First-principles data

* Ir/TaN/Ir via interface, fcc Ir(111) on both sides, with 7 atomic planes of N-terminated rock-salt TaN(111), bottom/middle/top, surface cell ratio 4:3:4, ε<sub>max</sub> = 0.7%, in-plane rotation of close-packed rows between adjacent crystals 30° (lower interface), 30° (upper interface), leads co-oriented: r2SCAN + Landauer transport (remark: this method missed its lab check on sharp joins of pure metals; an idealized interface; sensitive to the Fermi level; a layer is distorted or partly rebuilt) areal resistance 40.7 fΩ m², average probability of electron reflection 98.7 %, specific Landauer conductance (per unit area) 0.02425 ×10¹⁵ S/m²
* [1-100](22-43) symmetric tilt GB (tilt axis, then GB plane) in hcp Zr: PBEsol + Landauer transport (remark: the same calculation in r2SCAN missed its lab check; may depend on the cell's size) areal resistance 2.36 fΩ m², average probability of electron reflection 55.8 %, specific Landauer conductance (per unit area) 0.2366 ×10¹⁵ S/m²